a-InGaZnO4 (cooling rate 3 K/ps), O atom (bonded to 2 In, 1 Ga and 1 Zn; 3.90 Å from the defect) at an O vacancy (charge 0; the missing O was bonded to 2 Ga and 1 Zn; nearest metals Ga at 1.4 Å, Zn at 1.4 Å, Ga at 2.1 Å, Zn at 3.5 Å and Zn at 3.6 Å) | DFT (r2SCAN) (remark: such values missed their lab check; a learned potential made the glass) | quadrupole coupling C_Q of ¹⁷O -2.49 MHz | field-gradient asymmetry η 0.68